Calculated properties

When the reaction Hf(NMe2)4 → C8H23HfN4* + H* (by C-H scission; Hf(NMe2)4 = tetrakis(dimethylamido)hafnium) at a full inhibitor layer of pentanenitrile (bound by BuCN → C5H8N* + ½ H2; 2.7 per nm²), less one molecule per cell, on bare W(110) (1.48 nm² cell, gas at 10 Pa) is calculated with transition-state theory on r2SCAN+rVV10 (remark: not checked against measurements; an unconfirmed saddle; assumes that the H is carried off; other bonds change too; with estimated vibrations), the log10 of the net rate per site in s⁻¹, ignoring competing reactions (150 °C) is 0.9, the log10 of the net rate per site in s⁻¹, ignoring competing reactions (250 °C) is -0.6 and the log10 of the net rate per site in s⁻¹, ignoring competing reactions (350 °C) is -1.5.
When the reaction Hf(MeCp)2Me(OMe) → Hf(MeCp)2(OMe)* + Me* (Hf(MeCp)2Me(OMe) = methoxo(methyl)bis(methylcyclopentadienyl)hafnium) on Ru(0001) with a (2×2) overlayer of 0.25 ML O in hcp hollow sites (A = 1.01 nm² per cell) is calculated with r2SCAN+rVV10 (remark: not checked against measurements), the reaction energy (from the separated reactants to the adsorbed products, with the surface annealed) is -2.81 eV.
When RuO4 adsorbed on a full inhibitor layer of 2,2,6,6-tetramethyl-3,5-heptanedione (enol) (bound by Hthd → C11H19O2* + ½ H2; 1.7 per nm²) on pristine (100) surface of TiN (A = 1.78 nm² per cell) is calculated with r2SCAN+rVV10 (remark: not checked against measurements; its electronic state is in doubt), the molecular adsorption energy (negative if bound) is -6.86 eV.
We ran optB88-vdW//r2SCAN+rVV10 on the reaction O-H* + MoCl5 → O-MoCl4* + HCl at a full inhibitor layer of (dimethylamino)dimethyl(3,3,3-trifluoropropyl)silane (bound by SiMe2(C2H4CF3)(NMe2) + H* → SiC5H10F3* + C2H7N; 2.1 per nm²) on amorphous SiO₂ with 4.1 OH/nm² (A = 1.45 nm² per cell) (remark: not checked against measurements; one patch of a glass that a learned potential made; the slab has a lower form) and found that its reaction energy (from the separated reactants to the adsorbed products) is 0.37 eV and its reaction energy (from the separated reactants to the separated products) is 0.17 eV.
When H2O adsorbed on a full inhibitor layer of pivalic acid (bound by tBuCOOH + OH* → C5H9O2* + H2O; 3.3 per nm²) on amorphous HfO₂ with 6.7 OH/nm² (A = 1.19 nm² per cell) is calculated with ωB97M-V//r2SCAN+rVV10 (remark: r2SCAN+rVV10 missed its lab check on layers' densities and losses; includes a rearrangement of the surface; one patch of a glass that a learned potential made), the molecular adsorption energy (negative if bound) is -0.93 eV.
When bis(acetylacetonato)dioxomolybdenum adsorbed on a full inhibitor layer of (dimethylamino)trimethylsilane (bound by SiMe3(NMe2) + H* → SiC3H9* + C2H7N; 2.7 per nm²), less one molecule per cell, on amorphous Al₂O₃ with 7.2 OH/nm² (A = 1.11 nm² per cell) is calculated with transition-state theory on optB88-vdW//r2SCAN+rVV10 (remark: not checked against measurements; crowded by its periodic images; one patch of a glass that a learned potential made; the slab has a lower form; with estimated vibrations), the Arrhenius activation energy of molecular desorption (250 °C) is 1.78 eV, the log10 of the rate constant of molecular desorption in s⁻¹ (150 °C) is -0.5, the log10 of the rate constant of molecular desorption in s⁻¹ (250 °C) is 3.6 and the log10 of the rate constant of molecular desorption in s⁻¹ (350 °C) is 6.3.
We ran r2SCAN+rVV10 on the reaction N-H* + Hf(NMe2)4 → N-Hf(NMe2)3* + HNMe2 (Hf(NMe2)4 = tetrakis(dimethylamido)hafnium) at a full inhibitor layer of (3-aminopropyl)triethoxysilane (bound by APTES → SiC9H22NO3* + H*; 1.7 per nm²), less one molecule per cell, on a-Si₃N₄ surface bearing 4.3 NH₂ groups and 4.3 NH groups per nm² (A = 1.16 nm² per cell) (remark: not checked against measurements; its edge-sharing tetrahedra may be unusually reactive; one patch of a glass that a learned potential made; the slab has a lower form) and found that its transition-state energy (relative to the separated reactants) is -0.76 eV, its activation barrier (from the adsorbed state) is 0.32 eV, its shift of the transition-state energy by the inhibitor (inhibited less uninhibited surface, each at its best site) is 0.15 eV, its reaction energy (from the separated reactants to the adsorbed products) is -0.91 eV and its reaction energy (from the separated reactants to the separated products) is -1.10 eV.
We ran r2SCAN+rVV10 on the reaction AlHMe2 → AlHMe* + Me* (AlHMe2 = hydridodimethylaluminium) at a full inhibitor layer of aniline (bound by aniline → C6H6N* + ½ H2; 5.4 per nm²) on Cu (111), bare (A = 1.48 nm² per cell) (remark: not checked against measurements; an inhibitor lifts off the surface, over an unknown barrier; from a constrained structure, not a true saddle; includes a rearrangement of the surface; other bonds change too; the inhibitors move aside, over an unknown barrier; the top may be a constrained point on the way into the layer) and found that its transition-state energy (relative to the separated reactants) is 0.40 eV and its shift of the transition-state energy by the inhibitor (inhibited less uninhibited surface, each at its best site) is 1.72 eV.
We ran optB88-vdW//r2SCAN+rVV10 on the reaction MoO2Cl2 → MoO2Cl2* (between the inhibitors) at a full inhibitor layer of butanethiol (bound by BuSH → C4H9S* + ½ H2; 6.5 per nm²), less one molecule per cell, on pristine (110) surface of NiAl (A = 0.92 nm² per cell) (remark: not checked against measurements; the adsorbed precursor is ionized, so this holds only at about one per cell; the reference layer relaxed to a lower form; the top may be a constrained point on the way into the layer) and found that its activation barrier (from the adsorbed state) is 0.85 eV.
We ran transition-state theory on optB88-vdW//r2SCAN+rVV10 on the reaction Ru(CO)3(tmm·H)* + H2 → RuH(CO)3* + tmm·H2 on amorphous MoO3 with 4.1 OH per nm² (a model of molybdenum's native oxide), carrying the product of O-H* + Ru(tmm)(CO)3 → O-Ru(CO)3(tmm·H)* (at a gas pressure of 10 Pa, in a 1.46 nm² simulation cell) (remark: not checked against measurements; one patch of a glass that a learned potential made) and found that its log10 of the net rate per site in s⁻¹, ignoring competing reactions (150 °C) is -11.6, its log10 of the net rate per site in s⁻¹, ignoring competing reactions (250 °C) is -8.8, its log10 of the net rate per site in s⁻¹, ignoring competing reactions (350 °C) is -7.0 and its log10 of the net rate per site in s⁻¹, ignoring competing reactions (450 °C) is -5.6.
When the reaction [C4H9S]* + MoCl5 → Cl* + [C4H9S]MoCl4 at a full inhibitor layer of butanethiol (bound by BuSH → C4H9S* + ½ H2; 5.4 per nm²) on bare Pt(111) (1.67 nm² cell, gas at 10 Pa) is calculated with transition-state theory on rev-vdW-DF2//r2SCAN+rVV10 (remark: not checked against measurements; each molecule is taken to wait as the bound ion; its electronic state is in doubt; the separated products may be too high; with estimated vibrations), the Arrhenius activation energy of desorption of the gaseous product (400 °C) is 1.09 eV and the log10 of the rate constant of desorption of the gaseous product in s⁻¹ (400 °C) is 11.8.
When HfCl4 adsorbed on a full inhibitor layer of aniline (bound by aniline → aniline*; 1.3 per nm²) on Ir (111), bare (at a gas pressure of 10 Pa, in a 1.59 nm² simulation cell) is calculated with transition-state theory on optB88-vdW//r2SCAN+rVV10 (remark: not checked against measurements; with estimated vibrations), the log10 of the equilibrium fractional coverage by the intact molecule, ignoring reactions (250 °C) is 0.0.
When H2 adsorbed on hydroxylated monoclinic ZrO2(-111), with 4.5 bridging OH per nm², carrying the product of O-H* + Ru(EtCp)(NC4H4) → O-Ru(EtCp)* + pyrrole (at a gas pressure of 10 Pa, in a 1.33 nm² simulation cell) is calculated with transition-state theory on ωB97M-V//r2SCAN+rVV10 (remark: not checked against measurements; the precursor's own reaction is doubtful), the log10 of the equilibrium fractional coverage by the intact molecule, ignoring reactions (250 °C) is -7.8.
When the reaction O-H* + Mo(NtBu)2(NMe2)2 → O-Mo(NtBu)2(NMe2)* + HNMe2 (Mo(NtBu)2(NMe2)2 = bis(tert-butylimido)bis(dimethylamido)molybdenum) on native cobalt oxide, modelled as wurtzite CoO(0001) with 5.7 bridging OH/nm² (at a gas pressure of 10 Pa, in a 1.40 nm² simulation cell) is calculated with transition-state theory on optB88-vdW//r2SCAN+rVV10 (remark: not checked against measurements; this method nearly closes the oxide's gap), the Arrhenius activation energy of desorption of the gaseous product (250 °C) is 0.79 eV and the log10 of the rate constant of desorption of the gaseous product in s⁻¹ (250 °C) is 10.8.
We ran rev-vdW-DF2//r2SCAN+rVV10 on MoO2Cl2 adsorbed on a full inhibitor layer of aniline (bound by aniline + OH* → C6H6N* + H2O; 3.3 per nm²) on hydroxylated hexagonal La₂O₃(0001) slab with a surface OH concentration of 10.0 nm⁻² (A = 1.20 nm² per cell) (remark: not checked against measurements; the slab has a lower form; the surface has many forms, and lower ones may exist) and found that its molecular adsorption energy (negative if bound) is -0.65 eV.
When MoO2Cl2 adsorbed on a full inhibitor layer of iodoethane (bound by EtI → C2H5* + I*; 2.6 per nm²) on Mo (110), bare (A = 1.54 nm² per cell) is calculated with transition-state theory on rev-vdW-DF2//r2SCAN+rVV10 (remark: not checked against measurements; the inhibitors move aside, over an unknown barrier; with estimated vibrations), the Arrhenius activation energy of molecular desorption (400 °C) is 2.34 eV, the log10 of the rate constant of molecular desorption in s⁻¹ (250 °C) is -4.4, the log10 of the rate constant of molecular desorption in s⁻¹ (400 °C) is 0.7 and the log10 of the rate constant of molecular desorption in s⁻¹ (550 °C) is 3.9.